Formula & Functional & Remark & Reaction enthalpy change, ΔH_rxn (298 K) [kJ/mol] & Gibbs free energy of reaction at 298 K and 1 bar [kJ/mol] & Gibbs free energy of reaction at 500 K and 1 bar [kJ/mol] & Gibbs free energy of reaction at 700 K and 1 bar [kJ/mol] \\
\hline
gas-phase reaction ZrCl3(NMe2) → ZrHCl3 + MeN=CH2 & ωB97M-V//PBE0-D3(BJ) & not checked against measurements & 229.8 & 182 & 147 & 113 \\